Calculated properties

According to HSE06 + one-dimensional multiphonon theory, a C dopant on a Si site complexed with an O vacancy (CSi–VO) in low quartz (silicon dioxide) (μ$_{tot}$(q = +1) = 1 μB, μ$_{tot}$(q = 0) = 0 μB, q = +1 in a metastable atomic configuration) (remark: one charge is never the lowest (negative U); one vibration describes it poorly; near or past the s-wave limit, so it only shows fast capture; such values missed their lab check badly, and real capture can be far faster) has a direct NMP hole capture cross section, 300 K, charge state 0 of 2.8e-14 cm², a direct NMP hole capture cross section, 150 K, charge state 0 of 4.3e-14 cm², a direct NMP hole capture cross section, 450 K, charge state 0 of 2.1e-14 cm², a direct multiphonon hole capture coefficient at room temperature for the defect in charge state 0 of 1.6e-07 cm³/s and an activation energy of the hole capture cross section near 300 K for charge state 0 of -0.02 eV.

According to DFT-r2SCAN, a missing C atom near the SiO$_{2}$/4H-SiC(11-20) interface (in 4H-SiC, 6.9 Å from interface 1, site coordinated by 4 Si) (remark: one site in one model; the same calculation in HSE06 missed its lab check) has a +2/+1 trap level above the valence band edge of 4H-SiC of 1.14 eV, a +1/0 trap level above the valence band edge of 4H-SiC of 1.34 eV and a 0/-2 trap level above the valence band edge of 4H-SiC of 2.33 eV.

According to RPBE//rev-vdW-DF2, TiBr$_{4}$* → TiBr$_{3}$* + Br* on Si-terminated C54-TiSi$_{2}$(111) with 5.9 I/nm² preadsorbed (1.36 nm² of surface per periodic cell) (remark: the layer has a lower arrangement that the search missed; the layer rearranges into a higher form than its reference, and a lower one may exist; only an estimate, as no saddle converged; the reactant is unbound in this method, so this means little) has an E$_{TS}$ − E$_{IS}$, with the adsorbed reactant as initial state of 0.53 eV.

According to LAK with a full core hole on r2SCAN geometries, an O atom (neighbours In at 2.16 Å (which has 5 O), In at 2.18 Å (5 O), Zn at 2.22 Å (5 O), In at 2.29 Å (6 O); 2.15 Å from the defect) at an O vacancy (charge +2; the missing O was bonded to 2 In and 1 Zn; nearest metals Zn at 1.7 Å, In at 2.5 Å, In at 2.6 Å, In at 3.4 Å and In at 3.5 Å) in In-Ga-Zn oxide (amorphous, 10:1:1 metal atomic ratio) (1 eV broadening, energies calibrated against the measured ZnO peak) (remark: such values missed their lab check; a learned potential made the glass) has a photon energy at which the O K-edge absorption cross section first reaches 0.25 Mb of 531.06 eV, an O K-edge absorption centroid position in the 528–548 eV window of 537.89 eV, an O K-edge XANES peak energy (peak 1 of 3) of 532.9 eV, an E$_{peak}$ (O K-edge XAS, 2nd of 3 peaks) of 537.2 eV and an O K-edge absorption peak energy (3rd of 3 peaks) of 539.4 eV.

According to RPBE//r2SCAN+rVV10, the reaction N-H* + Ti(NMe2)4 → N-Ti(NMe2)3* + HNMe2 (first ligand exchange) on Si(100)-(2×1), with one NH2 and one H on each dimer, and every NH2 on the same side of the row (1.18 nm² cell) (remark: r2SCAN+rVV10 missed its lab check on barriers) has a forward barrier from the adsorbed state of 1.25 eV, a relative energy of the TS (separated reactants = 0) of 1.79 eV, an activation barrier for the reverse reaction, starting from the adsorbed products of 0.42 eV and an overall activation energy (maximum energy increase from any state to any later state, including desorption) of 1.79 eV.

According to HSE06 on r2SCAN geometries, the F-43m phase of ZnTe with I-for-Te substitution at 6.25% of the Te positions (doping level 1.1×10²¹ cm⁻³) (ordered neutral dopants, r2SCAN+rVV10 lattice parameters of the pristine host, spin-orbit coupling neglected) (remark: not checked against measurements) has a number of free electrons donated by each dopant atom of 1 and a calculated undoped band-gap energy E$_{g0}$ of 2.283 eV.

According to r2SCAN ΔSCF, Mg on Ti's site next to Y on Ti's site in anatase TiO2 (I41/amd) (charge -1, atom: Y with 6 O at 2.12 to 2.27 Å, part of the defect) (remark: such values missed their lab check, which had only other elements) has an Y 3d BE shift referenced to the yttrium-on-titanium defect with charge -1 of 0.78 eV, an initial-state contribution to the Y 3d core-level shift relative to substitutional Y on the Ti site in charge state -1 of 0.82 eV and a final-state contribution to the Y 3d core-level shift relative to Y on the Ti site in charge state -1 of -0.04 eV.

According to LAK ΔSCF on r2SCAN geometries, a Ti atom (bonded to 5 N at 2.05 to 2.25 Å and 1 Si at 2.87 Å; 1.9 Å from the defect's centre; in the electrode's outer plane against the amorphous SiO2) at an O vacancy (2.0 Å into the amorphous SiO2 from the electrode's outer plane) in a stack of amorphous HfO$_{2}$/amorphous SiO$_{2}$ stack sandwiched between TiN(001) electrodes with 1.7 additional oxygen atoms/nm² (remark: atoms' shifts narrowly missed their lab check; one small model of the interface; the stack has a lower, rebuilt form) has a Ti 2p3/2 BE (vs. E$_{F}$, calibrated to one measured line) of 455.52 eV and an E$_{B}$(Ti 2p) − mean E$_{B}$(Ti 2p, defect-free electrode interior) of 0.52 eV.